First-principles data

formula & functional & remark & ΔE$_r$ (each adsorbed species calculated separately) [eV] \\
\hline
the reaction (Cp)* → cyclo[CCHCHCHCH]* + H* on Ru(10-11) & RPBE//rev-vdW-DF2 & not checked against measurements & 0.04 \\
SiH$_2$N(CH$_3$)$_2$* → SiHN(CH$_3$)$_2$* + H* on Mo(110) & optB88-vdW//rev-vdW-DF2 & not checked against measurements & -0.26 \\